Computed values

Si0.5Ge0.5(100)(2×1) with two Cl per dimer (one on each atom), etch step (*Ge)2(*SiCl)GeCl + HCl(g) → (*Ge)2GeCl2 + *SiHCl (HCl breaking the Ge-Si dimer bond), at the Ge that starts bonded to Cl at 2.16, Ge at 2.44, Ge at 2.45 and Si at 2.47 Å, whose 2.47 Å bond breaks, 1.22 nm² cell
functional: r2SCAN+rVV10
remark: one random arrangement of the alloy
length of the new Ge-Cl bond in the product: 2.17 Å
length of the new Si-H bond in the product: 1.49 Å